Simulation summary

| Compound | Case | Functional | Remark | Quadrupole interaction constant C_Q of the ⁷¹Ga nucleus [MHz] |
|---|---|---|---|---|
| amorphous InGaZnO4 cooled from the melt at 3 K/ps | Ga atom (bonded to 4 O; 3.31 Å from the defect) at an O vacancy (charge 0; the missing O was bonded to 2 In and 1 Ga; nearest metals Ga at 1.6 Å, In at 1.8 Å, In at 2.4 Å, Ga at 3.3 Å and Zn at 3.4 Å) | HSE06 on r2SCAN geometries | such values missed their lab check; a learned potential made the glass | -18.4 |